Simulation summary

tetragonal Bi3Pd4(101) slab in I4/mmm, 7.0 Å film | MACE-MPA-0 (machine-learned potential) | specific surface energy 0.77 J/m2
monoclinic ZnN2F2 in C2/m, N-site C, 1 in 14 | rVV10 | cell parameter a 5.602 angstrom | b-axis lattice constant 3.235 angstrom | c 7.795 angstrom | mean dopant–nearest-neighbour distance 1.170 angstrom | atomic volume change ΔΩ/Ω0 0.113 %
monoclinic Ag2Au8Sc(100) slab in C2/m, 21.4 Å film | MVS | WF 4.13 eV
monoclinic Cu2MgSiS3Se in Cm, S-site Br (site 2 of 2), 1 in 12 | r2SCAN+rVV10 | M_tot per cell 1 μ_B | maximum site-projected spin moment 0.264 μ_B
tetragonal ordered NbW0.8Mo0.2(110) slab in P4/mmm, 9.1 Å film | hybrid DFT (HSE06) (remark: doubtful) | density of states within about 0.2 eV of the Fermi energy 0.588 states/eV per atom
triclinic BiSrAsO5 in P-1, neutral vacant As site, 32-atom cell, from the pure elements | hybrid DFT (HSE06) | formation energy 8.17 eV
orthorhombic Ir3Mo2B5 in Imm2 | rMS-RPBEl | density of states within about 0.4 eV of the Fermi energy 0.348 states/eV per atom
CdHg6ZnSe8 in P-42m, neutral Hg-on-Se antisite (next to 3 Hg and 1 Zn), 32-atom cell | hybrid DFT (HSE06) | computed widest DOS gap near the Fermi level EF 0.258 eV | computed E_gap (HOMO-LUMO) 0.258 eV
Hf2VZn in P4/mmm, (110) surface, 20.8 Å film | hybrid DFT (HSE06) (remark: doubtful: the result may owe much to the strain of another method's geometry) | WF 3.88 eV
cubic RhMn3(111) slab in Pm-3m, 8.2 Å film | WC (remark: doubtful: it includes the strain energy of another functional's geometry) | specific surface energy 2.77 J/m2
monoclinic Al3W in C2/m, neutral vacant Al site (site 1 of 6), 32-atom cell | DFT-PBEsol | density of states within about 0.4 eV of the Fermi energy 0.366 states/eV per atom
chalcopyrite AgAlS2 in I-42d, Fe substituting for Al, 10% Fe | DFT (LDA) (remark: doubtful) | computed widest DOS gap near the Fermi level EF 0.368 eV [experiment: undoped AgAlS2 (chalcopyrite, I-42d): band gap = 3.13 eV]
trigonal Ag3Co4Ir(11-20) slab in P3m1, 5.3 Å film | BLYP (remark: doubtful: it includes the strain energy of another functional's geometry) | specific surface energy 1.13 J/m2
tetragonal Ni4Ti(110) slab in I4/m, 4.0 Å film | DFT (r2SCAN) (remark: doubtful: the average over energy may be far from the value at the Fermi level itself, and can even change the other way) | density of states within about 0.2 eV of the Fermi energy 1.353 states/eV per atom
monoclinic BiSBr in P2_1/m, 2D sheet, 1 layer | HSE06+D3 | cleavage energy Ecl 0.17 J/m2
tetragonal ordered Ta2W0.5Mo0.5(110) slab in P4/mmm, 4.5 Å film | N12 | WF 4.34 eV
trigonal Au6GeBi2 in P-3m1 | vdW-DF-cx | computed bandgap energy 0.00 eV
monoclinic In6P3As2Sb in Pm, neutral native As interstitial, 24-atom cell, from the pure elements | SevenNet-0 (machine-learned potential) | formation energy 1.51 eV
Co2PtNi in P4/mmm, neutral N interstitial, 32-atom cell | DFT-PBEsol | density of states within about 0.4 eV of the Fermi energy 1.158 states/eV per atom | spin polarisation near the Fermi level -53.82 % | M_tot per cell 35.29 μ_B | maximum site-projected spin moment 1.813 μ_B
trigonal Sn3Pt2Sc3 in P31m, neutral native Sc interstitial, 24-atom cell | hybrid DFT (HSE06) | density of states within about 0.4 eV of the Fermi energy 0.362 states/eV per atom
Hf6FeNi in I4/mmm, (100) surface, 11.2 Å film | DFT (r2SCAN) | average nearest-neighbor distance ⟨dNN⟩ 2.712 angstrom | film thickness t from the outermost nuclear positions 8.961 angstrom | minimum nearest-neighbour distance 2.550 angstrom
monoclinic Cu3Ni2Pt in Cm | DFT (r2SCAN) (remark: doubtful: a missing or small moment may come from starting with too little spin, or none) | density of states within about 0.2 eV of the Fermi energy 0.939 states/eV per atom
2H-SnS2 in P-3m1, Mn substituting for Sn, 1 in 9 | PBEsol+SOC | M_tot per cell 2.999 μ_B | maximum site-projected spin moment 2.934 μ_B | max. abs. orbital moment on a single atom 0.002 μ_B
Sn4TiSe10, 2D sheet | HISS | ionization potential 6.62 eV
orthorhombic WTi3(001) slab in Cmcm, 6.6 Å film | HSE12s (remark: doubtful: it includes the strain energy of another functional's geometry) | specific surface energy 2.34 J/m2
trigonal GeSb4STe6 in P-3m1, Sb-site Cd (next to 6 Te), 1 in 16 | PET-OMat-S (machine-learned potential) (remark: doubtful: it includes the strain energy of another functional's geometry) | ΔE_sub -0.34 eV
hexagonal ordered CrW0.5Mo0.5N2 in P-6m2 | PBEsol+DMFT | largest lasting magnetic moment of any d shell in the paramagnetic regime 0.864 μ_B | maximum instantaneous local moment of a d shell 2.062 μ_B | quasiparticle mass enhancement 1.858
tetragonal ordered Mg1.5Cd0.5TaPd9 in I4mm | hybrid DFT (HSE06) (remark: doubtful: it includes the strain energy of another functional's geometry) | formation energy from the elements -0.62 eV per atom
La3Ga in P63/mmc | MS1 | density of states within about 0.4 eV of the Fermi energy 1.019 states/eV per atom
monoclinic Al9MoNbTa in Cm, neutral Nb-on-Al antisite defect (next to 8 Al, 2 Mo and 2 Ta), 36-atom cell | hybrid DFT (HSE06) | density of states within about 0.4 eV of the Fermi energy 0.202 states/eV per atom | spin polarisation near the Fermi level -1.28 % | M_tot per cell 0.953 μ_B | maximum site-projected spin moment 0.401 μ_B
trigonal BiGaCsH in P3m1 | DFT (r2SCAN) | elastic stiffness c44 13.51 GPa | ν_VRH 0.254 | longitudinal wave speed cL in a polycrystal 2.709 km s⁻¹ | aggregate shear-wave velocity VS 1.555 km s⁻¹ | θD from the mean sound velocity 165.4 K
tetragonal Ir4Sc2Mg2B in I4/mmm | r2SCAN+SOC | density of states within about 0.4 eV of the Fermi energy 0.260 states/eV per atom